First-principles data

Calculations on gaseous Fe(CO)2(NO) (name: dicarbonyl(nitrosyl)iron) with ωB97M-V//ωB97X-D3(BJ) (remark: not checked against measurements; spin-contaminated; a ground state's spin is unsure) yield an adiabatic electron affinity of 1.66 eV.